{"compound": "sphalerite ZnTe", "system": "Ru_Zn", "method": "HSE06", "remark": "spin-orbit coupling matters here, and is left out; less sure for a partly filled d or f shell", "(+/0) thermodynamic transition level above the valence band edge [eV]": 0.50, "(+/0) thermodynamic transition level below the conduction band edge [eV]": 1.82, "(0/-) thermodynamic transition level above the valence band edge [eV]": 1.02, "(0/-) thermodynamic transition level below the conduction band edge [eV]": 1.30}
{"compound": "beta-SiC", "system": "Nb_C", "method": "DD-RSH-CAM", "remark": "a less sure level; less sure for a partly filled d or f shell", "(+/0) thermodynamic transition level above the valence band edge [eV]": 2.39, "(+/0) thermodynamic transition level below the conduction band edge [eV]": 0.05}